Q: What does HSE06+D3(BJ) give for KSbI$_{4}$ in C2/m?
A: The volume per atom is 40 Å3/atom.